Simulation summary

DFT (r2SCAN) run on zinc-blende aluminum monophosphide (space group F-43m), P-site F (F_P) finished: distance from the F atom to its nearest neighbour, Al (charge 0) = 1.87 Å, displacement of the F atom from the lattice site (charge 0) = 1.21 Å